HSE06+D3(BJ) run on C2CuF6O6S2 [No. 2] finished: computed band gap = 3.85 eV
LDA run on AsFe2I [No. 160] finished: computed band gap = 0.00 eV